## CsRbTeO3 (P-3m1)
r²SCAN+rVV10 results
formation energy: -1.7 eV atom⁻¹

## GdBO3 (P212121)
PBE results
calculated electronic band gap: 3.0 eV

## CsMo2F7 (P4/nbm)
r2SCAN results
maximum on-site magnetic moment: 1.63 Bohr magnetons
magnetization: 0.00 T
FM stabilisation energy against the most favourable competing order: -71 meV per magnetic atom

## Yb2O3 (P-3m1)
the free ion's multiplets results
theoretical free-ion effective moment per f ion at 300 K: 4.5 Bohr magnetons

## CsLa2CuSe6 (C2/c)
r2SCAN results
calculated electronic band gap: 0.8 eV

## MgNbF7 (Imma)
r2SCAN results
volume: 16 A^3/atom

## alpha-Cu(IO3)2
r²SCAN+rVV10 results
formation energy: -0.5 eV atom⁻¹
lab value: Cu(IO3)2 (monoclinic): formation enthalpy -411 kJ/mol

## ZnPt(CN)3 (P21/m)
r2SCAN results
ρ_calc: 4.12 g/cc
cohesive energy (E_coh): 5.28 eV atom⁻¹

## CrF2 (P42/mnm)
r²SCAN+rVV10 results
calculated electronic band gap: 1.2 eV

## La2Ni2InH5 (P4/mbm)
r2SCAN results
net spin moment: 0.0 Bohr magnetons per atom

## Sm2RhPd3In2 (Pn-3m)
PBE results
ρ_calc: 9.84 g/cc
E_compound − E_competing phases: 45 meV/atom
density of states at the Fermi energy: 0.65 per eV per atom

## NiAl2SiO6 (R3)
r²SCAN+U results
rigidity modulus: 149.8 GPa
Young modulus: 375 GPa

## NaLuW2O8 (C2/c)
PBEsol results
ρ_calc: 7.66 g/cc

## Cs3FeO3 (P63/m)
r²SCAN+rVV10 results
formation energy: -1.5 eV atom⁻¹

## Ta8W3Re5Se2 (P4mm)
r²SCAN+rVV10 results
calculated electronic band gap: 0.0 eV

## V6ZnP (Pm-3)
PBE results
formation energy: -0.3 eV atom⁻¹

## K2PdSb2 (Cmcm)
r2SCAN results
net spin moment: 0.0 Bohr magnetons per atom

## ordered ZnTe0.75S0.25 (P-43m)
r²SCAN+rVV10 results
calculated electronic band gap: 1.5 eV

## FeNiPt2 (P4/mmm), double counting: fixed, kelvin: 600
PBEsol+DMFT at 600 K with a fixed double counting, paramagnetic results
paramagnetic DMFT band gap: 0.0 eV
largest long-lived local moment along one axis in paramagnetic DMFT: 2.8 Bohr magnetons
largest equal-time local moment along one axis in DMFT: 2.99 Bohr magnetons

## Ta3Nb4B2C6 (P-6m2)
r2SCAN results
net spin moment: 0.0 Bohr magnetons per atom

## KPdAlBr6 (P21/m)
HSE06 results
calculated electronic band gap: 2.2 eV

## MnBe4Zn (F-43m)
r2SCAN results
ρ_calc: 4.46 g/cc
cohesive energy (E_coh): 3.40 eV atom⁻¹
density of states at the Fermi energy: 0.184 per eV per atom

## Mn2RhO6 (C2/m)
r²SCAN+U results
net spin moment: 0.6 Bohr magnetons per atom

## GdMg7 (Fm-3m)
r2SCAN results
B_0: 38 GPa

## SiOS (Pm)
r2SCAN results
ρ_calc: 2.07 g/cc
E_compound − E_competing phases: 37 meV/atom
cohesive energy (E_coh): 5.34 eV atom⁻¹

## TlMnF4 (P-1)
r²SCAN+U+rVV10 results
volume: 14 A^3/atom

## URh2Be2 (P4/nmm)
r2SCAN results
volume: 15 A^3/atom

## CsGaO2 (Ima2)
HSE06 results
calculated direct band gap: 4.91 eV

## Mn2NiAuSb2 (P3m1)
r2SCAN results
formation energy: -0.2 eV atom⁻¹

## A-Gd2O3
r²SCAN+rVV10 results
net spin moment: 0.0 Bohr magnetons per atom

## LiFeCrOsO6 (R3)
r2SCAN results
volume: 10 A^3/atom

## WBI2Cl4 (Pmm2)
r²SCAN+D4 results
ρ_calc: 4.00 g/cc